r2SCAN run on RhAl (space group Pm3̄m), Ru_{Rh} (remark: not checked against measurements) finished: Ru impurity formation energy, referenced to bulk Ru and bulk Rh = 0.30 eV
PBEsol on rescaled r2SCAN geometries run on Al (space group Fm3̄m), Arᵢ, most stable site, Ar takes a site of Al and pushes that atom out, Ar next to 15 Al, host Al displaced off the lattice sites, Ar taken from Ar gas (remark: not checked against measurements; the small cell strains the interstitial, raising its energy) finished: solution energy without ZPE correction = 7.28 eV, dissolution energy with r2SCAN zero-point correction = 7.31 eV